First-principles data

a-HfO$_{2}$ (6.7 OH/nm²), reaction O-H* + HfCp(OMe)3 → O-Hf(OMe)3* + CpH (HfCp(OMe)3 = (cyclopentadienyl)trimethoxohafnium) at a full inhibitor layer of aniline (bound by aniline + OH* → C6H6N* + H2O; 4.2 per nm²), less one molecule per cell,, lateral cell area 1.19 nm², under 10 Pa of gas by transition-state theory on rev-vdW-DF2//r²SCAN+rVV10 (remark: not checked against measurements; a higher saddle may lie on the way; one patch of a glass that a learned potential made; the top may be a constrained point on the way into the layer; with estimated vibrations) => log10 of the rate constant of the reaction from the adsorbed state in s⁻¹ (250 °C) -3.4
bare TiN(100), reaction [C6H5N]H* + Y(MeCp)3 → [C6H5N]Y(MeCp)2* + MeCpH (Y(MeCp)3 = tris(methylcyclopentadienyl)yttrium) at a full inhibitor layer of aniline (bound by aniline → C6H6N* + ½ H2; 4.5 per nm²), less one molecule per cell,, 1.78 nm² cell, gas at 10 Pa by transition-state theory on rev-vdW-DF2//r²SCAN+rVV10 (remark: not checked against measurements; from a constrained structure, not a true saddle; with estimated vibrations) => log10 of the rate constant of the reaction from the adsorbed state in s⁻¹ (250 °C) -24.7